Calculated properties

* Ta5Si3 (space group Fmmm), Sb substituting for Si (9-fold site), 1 in 12: DFT (PBEsol) density of states within about 0.4 eV of the Fermi level 0.396 states/eV per atom
* Hf3ZrMo2N6 (space group R3): DFT (LDA) density of states within about 0.4 eV of the Fermi level 0.453 states/eV per atom
* nickeline (NiAs) (space group P63/mmc), (11-20) surface, 5.5 Å film: DFT (PBE) density of states within about 0.4 eV of the Fermi level 0.670 states/eV per atom
* Hf4N3 (space group R3m): DFT (PBE) (remark: doubtful: the average over energy may be far from the value at the Fermi level itself, and can even change the other way) density of states within about 0.4 eV of the Fermi level 0.419 states/eV per atom
* Co2Ni2Si7Ge (space group Fmm2, #42), As_Si center (site 1 of 5), 1 in 14: DFT (r2SCAN) density of states within about 0.4 eV of the Fermi level 0.189 states/eV per atom
* MnP-type platinum monosilicide: SCAN density of states within about 0.4 eV of the Fermi level 0.225 states/eV per atom
* Bi13O20 (space group I23): rSCAN (remark: doubtful) density of states within about 0.4 eV of the Fermi level 0.085 states/eV per atom
* Pd2Si (space group P-62m): WC density of states within about 0.4 eV of the Fermi level 0.218 states/eV per atom